Computed values

| compound | space group | case | functional | remark | result |
|---|---|---|---|---|---|
| CH₃CH₂I* → CH₂CH₂I* + H* on Mo(110) precovered with 2.9 (CH₃)₃CN/nm² | - | 1.75 nm² surface supercell | harmonic transition-state theory on optB88-vdW//rev-vdW-DF2 | the same calculation in rev-vdW-DF2 missed its lab check on clean surfaces' barriers; the barrier may be too high, as the path starts above the reactants' lowest state; the path may rise further; any barrier to entering the layer is left out; only an estimate, as no saddle converged; further bonds break past the saddle | log10(reaction probability per collision from the gas) at 300 °C, site blocking by the layer ignored -2.0 |
| amorphous InZnO_x (In/Zn = 1/2) | - | O atom (bonded to 2 In and 2 Zn; 3.23 Å from the defect) at an O vacancy holding two H (charge 0; as two H on metals; the missing O was bonded to 2 In and 2 Zn; nearest metals In at 2.1 Å, Zn at 2.2 Å, Zn at 2.4 Å, In at 2.8 Å and Zn at 3.0 Å) | DFT (r2SCAN) | such values missed their lab check; a learned potential made the glass; includes a lasting rearrangement of the glass | ¹⁷O C_Q 2.02 MHz; asymmetry parameter of the nuclear quadrupole interaction 0.64 |
| OsAl | Pm-3m | dissolved Re, rich limits set by the pure elements or spontaneous vacancies, ignoring other compounds | DFT (r2SCAN) | this method missed its lab check | activation energy for Al-vacancy-mediated diffusion at equilibrium under Os-rich conditions, referenced to the most stable site 7.58 eV; equilibrium activation energy Q for diffusion via Al vacancies in the Al-rich limit, measured from its lowest-energy site 9.40 eV |
| amorphous In-Ga-Zn oxide (In:Ga:Zn = 1:4:1) | - | O atom (bonded to 1 In and 2 Ga; 3.69 Å from the defect) at an O vacancy holding one H (charge -1; as H on metal; the missing O was bonded to 1 In and 2 Ga; nearest metals Ga at 1.8 Å, Ga at 2.0 Å, In at 2.5 Å, Zn at 3.3 Å and Ga at 3.4 Å) | HSE06 on r²SCAN geometries | such values missed their lab check; a learned potential made the glass; it may ionize in a larger cell; metals trap two of the electrons, and in HSE06 such forms are almost never as stable as charge +1 | ¹⁷O C_Q 6.58 MHz |
| amorphous 3:1:2 indium-gallium-zinc oxide | - | O atom (bonded to 1 In, 1 Ga and 2 Zn; 3.97 Å from the defect) at an O vacancy with one H 3.6 Å away (charge -1; as H on metal; the missing O was bonded to 3 In and 1 Ga; the metals nearest to the vacant site are Zn at 1.5 Å, Ga at 1.6 Å, In at 2.5 Å, Zn at 2.8 Å and Zn at 3.5 Å) | HSE06 on r²SCAN geometries | such values missed their lab check; a learned potential made the glass; it may ionize in a larger cell; metals trap two of the electrons, and in HSE06 such forms are almost never as stable as charge +1 | ¹⁷O C_Q -2.89 MHz |
| oxygen at a Σ13 (510)[001] symmetrical tilt grain boundary in body-centered cubic tungsten | - | interstitial site, solute coverage 3.91 atoms/nm² | r²SCAN + Landauer transport | this method missed its lab check on pure metals' clean boundaries; may not be converged | added area-specific resistance vs. the undoped boundary 0.738 fΩ m²; areal resistance 1.53 fΩ m²; mean reflection coefficient for electrons 57.3 %; Landauer G/A 0.3754 ×10¹⁵ S/m² |
| bare Si(111), with adatoms and rest atoms (2×2) | - | O atom (bonded to H and C, and to Si of the surface) of intact adsorbed MeOH, coverage 0.65 per nm² | HSE06 ΔSCF on r²SCAN+rVV10 geometries | the real surface's full reconstruction is left out; less sure, as electrons probably drifted into a level that the hole pulls down | E_B(O 1s) (adsorbate-free surface E_vac = 0, calibrated to one experimental line) 539.90 eV |
| Bi_3 on clean β-Si₃N₄(0001) | - | prior to any reaction with the substrate | rev-vdW-DF2 | the same calculation in r2SCAN+rVV10 missed its lab check; the surface is metastable, as it has a lower form | energy change on going from the flat-lying to the heaped or upright form 2.57 eV |
| ligand substitution in aqueous medium according to [Fe(NO₃)(H₂O)₅]⁺ + NO₃⁻ → [Fe(NO₃)₂(H₂O)₃] + 2 H₂O | - | ligand, in any protonation state: nitrate | ωB97M-V/SMD//B3LYP-D4 with 12 explicit outer waters | this method missed its lab check; the method's mean absolute error on like measurements is 2.5 log units | binding constant expressed as log10 K at 25 °C 2.6; standard molar Gibbs energy of reaction at 25 °C -14.8 kJ/mol |
| reaction Rh(MeCp)(chd)* → Rh(cyclo[C(CH2)CHCHCHCH])(chd)* + H* on Rh(100) | - | chd: 1,3-cyclohexadiene | harmonic transition-state theory on r²SCAN+rVV10//rev-vdW-DF2 | the same calculation in rev-vdW-DF2 missed its lab check on barriers | log10 γ at 300 °C, γ = reaction probability per gas-surface collision 0.0 |
| wurtzite AlN | - | Zr_Al–Hf_Al complex, charge -1, spin 1/2, about Cs symmetry, nucleus: Al with 4 N at 1.88 to 1.90 Å, 5.41 Å from the atom with the most spin, mean of 2 alike | hybrid DFT (HSE06) | - | e²qQ/h of ²⁷Al 1.81 MHz; nuclear quadrupole coupling asymmetry η 0.27; Voronoi spin population of the atom 0.002 electrons; integrated s spin density inside the atomic PAW sphere 0.001 electrons; N_p↑ − N_p↓ in the atom's PAW sphere 0.001 electrons |
| gas-phase oxidative addition Ir(C2H4)Cp + CH4 → IrH(C2H4)(CH3)Cp | - | - | PBE0-D3(BJ)//ωB97X-D3(BJ) | the same calculation in ωB97M-V missed its lab check on transition metals' reaction enthalpies | reaction enthalpy ΔH_r (298 K) -96.8 kJ/mol |
| surface reaction AlH(CH₃)Cl_ads → AlH(CH₃)_ads + Cl_ads on RuAl(110), Al/Ru termination | - | - | harmonic transition-state theory on optB88-vdW//rev-vdW-DF2 | the same calculation in rev-vdW-DF2 missed its lab check on barriers | base-10 logarithm of the forward reaction rate constant in s⁻¹ at 200 °C 11.4; base-10 logarithm of the forward reaction rate constant in s⁻¹ at 300 °C 11.6; base-10 logarithm of the forward reaction rate constant in s⁻¹ at 400 °C 11.8; log10 of the reverse rate constant in s⁻¹ at 300 °C, per site at unit coverages 10.7; log10 γ at 300 °C, γ = reaction probability per gas-surface collision 0.0 |
| zinc-blende SiC | - | Be_Si defect, spin-polarized, total moment 1 μB at charge state -1 and 0 μB at charge state -2 | DD-r²SCAN | such values missed their lab check | E_rel (q = -1, from the q = -2 geometry) 0.58 eV; Huang–Rhys factor in charge state -1, starting from the geometry of charge state -2 9.8; effective phonon energy ħΩ in charge state -1, along the -1/-2 configuration coordinate 55 meV; E_rel (q = -2, from the q = -1 geometry) 0.79 eV; Huang–Rhys factor in charge state -2, starting from the geometry of charge state -1 10; effective phonon energy ħΩ in charge state -2, along the -1/-2 configuration coordinate 74 meV |
| amorphous InGaO_x (In/Ga = 1/2) | - | Ga atom (bonded to 4 O at 1.79 to 1.93 Å), melt-quench model no. 3, without defects | DFT (r2SCAN) | such values missed their lab check; a learned potential made the glass | gallium-71 quadrupolar coupling C_Q 30.6 MHz; asymmetry parameter of the nuclear quadrupole interaction 0.42 |
| Mo in place of one Si atom 3.4 Å below the Si/Ti-terminated TiSi(210) surface | - | axes b < c < a | rev-vdW-DF2 | this method missed its lab check on pure metals | Mo_Si defect formation energy with chemical potentials from solid Mo and solid Si 2.70 eV; energy change on moving the impurity to this site from an equivalent site 5.0 Å below the surface -0.08 eV |
| S in a subsurface interstitial site below the Si-terminated (021) surface of C49-TiSi₂ | - | axes a < c < b, 1.2 S atoms/nm², most stable site up to 2.37 Å deep | r²SCAN+rVV10 on rescaled rev-vdW-DF2 geometries | the same calculation in rev-vdW-DF2 missed its lab check on pure metals; the real surface would probably be partly covered by its own adatoms; a host atom moved far off its site; metastable, as a structure with a displaced host atom lies over 1 eV lower | ΔE_abs of S vs. gas-phase H₂S − H₂ (negative = exothermic) 2.92 eV; relative energy vs. surface S 4.85 eV |
| bare GaN(10-10) | - | ordered monolayer of the alcohol C18H38O (R-OH → RO* + H*, R = octadecyl, H* on a surface anion) | r²SCAN+rVV10 on rev-vdW-DF2 geometries | this kind of calculation missed its lab check | optimal packing density among 2.43, 3.04 and 4.06 (lowest energy per molecule) 4.06 molecules/nm² |
| amorphous InZnO_x (In/Zn = 1/5) | - | O atom (bonded to 1 In and 3 Zn; 2.64 Å from the defect) at an O vacancy (charge 0; the missing O was bonded to 1 In and 3 Zn; nearest metals Zn at 1.3 Å, Zn at 1.5 Å, Zn at 2.1 Å, In at 2.6 Å and In at 3.4 Å) | HSE06 on r²SCAN geometries | such values missed their lab check; a learned potential made the glass; includes a lasting rearrangement of the glass | ¹⁷O C_Q -3.40 MHz |
| amorphous Al2SiO5 | - | reaction Al-O + H2 → Al-H + H-O of one molecule with one Al-O bond, at one 1.87 Å bond picked as typical, with the attacked Al bonded to 5 O, and the leaving O to 4 Al at angles of 84°, 123° and 138° to the bond | r²SCAN+rVV10 | a learned potential made the glass | ΔE_ZPE (free gas + empty glass → pre-reactive complex) 0.17 eV; change in zero-point energy from the isolated gas molecule and empty glass to the transition state 0.23 eV |
| amorphous InGaO_x (In/Ga = 3/1) | - | O atom (bonded to 3 In and 1 Ga; 2.91 Å from the defect) at an O vacancy holding one H (charge +1; as H on metal; the missing O was bonded to 3 In and 1 Ga; nearest metals Ga at 1.8 Å, In at 2.2 Å, In at 2.3 Å, In at 2.8 Å and Ga at 3.4 Å) | DFT (r2SCAN) | such values missed their lab check; a learned potential made the glass | ¹⁷O C_Q 1.59 MHz; asymmetry parameter of the nuclear quadrupole interaction 0.58 |
| gas-phase allyl/chloride exchange between (C5H5)Ni(C3H5) and SiCl₄, forming (C5H5)NiCl and SiCl₃CH₂CHCH₂ | - | - | transition-state theory with Eckart tunneling on PW6B95-D3(BJ)//ωB97X-D3(BJ) | not checked against measurements; needs a change of spin, so may be far slower; another path, which needs no crossing of spins, may set the rate | decadic logarithm of the infinite-pressure rate coefficient in cm³ s⁻¹ molecule⁻¹ for the triplet route at 100 °C -29.1; decadic logarithm of the infinite-pressure rate coefficient in cm³ s⁻¹ molecule⁻¹ for the triplet route at 200 °C -26.0; decadic logarithm of the infinite-pressure rate coefficient in cm³ s⁻¹ molecule⁻¹ for the triplet route at 300 °C -23.9; decadic logarithm of the infinite-pressure rate coefficient in cm³ s⁻¹ molecule⁻¹ for the triplet route at 400 °C -22.5 |
| gas-phase oxidative addition Ir(hfac)(CO)₂ + CH₃CH₂I → Ir(C₂H₅)(hfac)I(CO)₂ | - | hfac: hexafluoroacetylacetonate | transition-state theory with Eckart tunneling on ωB97M-V//ωB97X-D3(BJ) | this method missed its lab check on rates; may be far slower at low pressure; backside and radical paths weren't searched | log10 k at 100 °C (high-pressure limit, k in cm³ molecule⁻¹ s⁻¹) -35.7; log10 k at 200 °C (high-pressure limit, k in cm³ molecule⁻¹ s⁻¹) -31.4; log10 k at 300 °C (high-pressure limit, k in cm³ molecule⁻¹ s⁻¹) -28.5; log10 k at 400 °C (high-pressure limit, k in cm³ molecule⁻¹ s⁻¹) -26.5 |
| TaCl₅ on the pristine bixbyite In₂O₃ (111) surface | - | non-dissociative adsorption, θ = 0.56 nm⁻² | r²SCAN+rVV10 | partly dissociated, with a bond stretched by over 18%; at best metastable, as a reacted form is lower in r2SCAN+rVV10 | adsorbate net charge from Bader analysis -0.21 e; E_vac(after adsorption) − E_vac(before adsorption) 0.68 eV |
| H-Ge(110) surface with each top Ge atom singly terminated | - | etch step (*Ge)(*GeH)GeCl2 + HCl(g) → (*Ge)GeCl3 + *GeH2 (HCl breaking the Ge-Ge chain bond; once the site has reacted with 1 HCl), 1.36 nm² supercell | r²SCAN+rVV10 | other bonds change too; the saddle covers only a later part of the step | outward dipole moment of the cell at the TS relative to the unreacted surface -0.55 e Å; Hirshfeld partial charge on the reacting chlorine in the transition state -0.01 e; Hirshfeld partial charge on the reacting hydrogen in the transition state 0.03 e |
| Sr₅Ti₄O₁₃ in the Ruddlesden-Popper structure with aluminum and niobium dopants on titanium sites (1 Al and 1 Nb in 2 formula units) | - | lowest-energy configuration located, stress-free cell, space-group symmetry C2, ideal RP axes chosen with a ≤ b | DFT (LDA) | not checked against measurements | lattice parameter a 3.846 Å; unit cell parameter b 3.846 Å; length of lattice vector c 35.559 Å; volume per formula unit 262.95 Å^3; average bond angle at anions shared by neighboring octahedra 175.4 degrees |
| rutile GeO2 | P42/mnm | Ga on Ge's site next to Si on Ge's site, charge 0, spin 1/2, about Cs symmetry, nucleus: O with 1 Si at 1.84 Å, 1 Ge at 2.05 Å and 1 Ga at 2.08 Å, with the most spin | hybrid DFT (HSE06) | - | ¹⁷O A_iso -56.2 MHz; A_dip(¹⁷O) (A∥ = A_iso + 2A_dip) -121 MHz; quadrupolar coupling constant χ of oxygen-17 -11.0 MHz; nuclear quadrupole coupling asymmetry η 0.44; Voronoi spin population of the atom 0.783 electrons; integrated s spin density inside the atomic PAW sphere 0.013 electrons |
| HfO2 on Si(001) | - | Si atom (bonded to 1 O at 1.60 Å and 3 Si at 2.33 to 2.53 Å; bonded to the added O; 0.5 Å into the Si from the interface) at a Si dangling bond (backed by three Si) with added O (charge -1; 0.1 Å into the amorphous HfO2 from the interface) in a stack | PBEsol ΔSCF on HSE06 geometries | atoms' shifts narrowly missed their lab check; one small model of the interface; the frozen core made Si's shifts 12% too large in test molecules | Si 2p binding energy shift with respect to the average in the interior of defect-free silicon 0.30 eV; Si 2p core-level shift in the initial-state approximation, relative to the average for atoms inside the silicon in the absence of the defect 0.05 eV; final-state relaxation part of the Si 2p chemical shift vs. the average line inside defect-free silicon 0.25 eV |
| interstitial O near the interface of amorphous HfO2 on amorphous In3GaZn2O8 | - | 0.5 Å into the amorphous In3GaZn2O8 from interface 2, bonded to 1 Hf + 1 O + 2 Zn at charge 0, bonded to 2 Hf + 1 Zn at charge -2, Fermi level at the VBM of amorphous In3GaZn2O8, against O2 molecules | HISS | one site in one model; includes a wider rearrangement of the stack; the defect moves or rebonds away from this site; not checked against measurements | defect formation energy in charge state -1 3.55 eV; defect formation energy in charge state -2 5.04 eV |
| Ni₂Al₃ | P3̄m1 | (101̄0) surface, D5₁₃, 17.3 Å slab relaxed in a 1×1 cell, cut between planes 1.16 Å apart giving one Al-terminated face and one Ni+Al face, on the Ni+Al face, Al atom 0.93 Å below the top atom | DFT (r2SCAN) | - | out-of-plane displacement Δz from the bulk site (positive outward) 0.07 Å; lateral displacement relative to the bulk-terminated position 0.03 Å; partial charge from Bader analysis 1.73 e; shortest aluminum-nickel distance 2.395 Å |
| rupture of the Hf-O bond in Hf(OH)₃-OTi(OH)₃, a doped or mixed HfO₂ cluster model, by HCl (aq) | - | 3 more waters included explicitly, 1 mol dm⁻³ etchant with its components already associated, metal first takes up the new ligand | B3LYP-D4/C-PCM | this method missed its lab check; the metal has fewer neighbors than in many solids, so may react far more easily than its film; the metal may hold too few waters; ωB97M-V's barriers on metals are below measured ones; forms with a further bridge, which can be much lower, were left out | ΔG at 25 °C from the lower to the upper of the two points defining the ωB97M-V barrier 82.9 kJ/mol |
| CuBr (bulk) | F-43m | etch reaction CuBr(s) + TMEDA(g) → CuBr(TMEDA)(g) (TMEDA = tetramethylethylenediamine) | RPBE//r²SCAN+rVV10 | only r2SCAN+rVV10 has a lab check's verdict | overall reaction energy per atom removed -0.14 eV |